{"formula": "HfWN2", "sg": "P-6m2, hexagonal", "xc": "DFT (PBEsol)", "lowest optical phonon at the zone centre (negative if imaginary) [cm⁻¹]": 101.0}
{"formula": "paraelectric LiNbO3", "experiment": "LiNbO3 (R3c): electronic permittivity = 4.5 (single crystal, at 1060 nm, square of refractive index at 1.06 um)", "xc": "DFT (PBE)", "lowest optical phonon at the zone centre (negative if imaginary) [cm⁻¹]": -212.6, "mean electronic relative permittivity": 6.397}
{"formula": "rock-salt ScN", "sg": "Fm-3m", "case": "+3.38% shear strain between [110] and [001]", "xc": "PW91", "lowest optical phonon at the zone centre (negative if imaginary) [cm⁻¹]": 280.9}
{"formula": "BeZn3S4", "sg": "P3m1", "xc": "DFT (PBE)", "remark": "doubtful", "lowest optical phonon at the zone centre (negative if imaginary) [cm⁻¹]": 61.87}